Simulation summary

Task: estimate the r²SCAN result for In8SiGe3O4 (C2).
Answer: formation energy referenced to the I-42d phases of In2GeO and In2SiO 0.418 meV atom⁻¹

Task: estimate the r²SCAN result for In4SiGeO2 (C2, no. 5).
Answer: formation energy referenced to the I-42d phases of In2GeO and In2SiO 0.691 meV atom⁻¹